Calculated properties

film of Cu<sub>2</sub>MgSiSe<sub>4</sub> (010) on CuInS<sub>2</sub> (101), fit 2; r2SCAN+rVV10; ideal work of separation (W<sub>sep</sub>): 0.322 J m⁻²; shortest interfacial contact distance: 2.24 Å; interface dipole barrier: -0.357 eV
film of Xe (100) on Ba<sub>2</sub>ZnN<sub>2</sub> (001), fit 2; r2SCAN+rVV10; ideal work of separation (W<sub>sep</sub>): 0.187 J m⁻²; shortest interfacial contact distance: 4.02 Å; interface dipole barrier: -0.440 eV